[DFT (r2SCAN)] ordered Zn0.5Cd0.5Te (space group P-4m2) (remark: doubtful: it includes the strain energy of another functional's geometry): ΔE_mix vs. F-43m ZnTe and F-43m CdTe = 12.44 meV/atom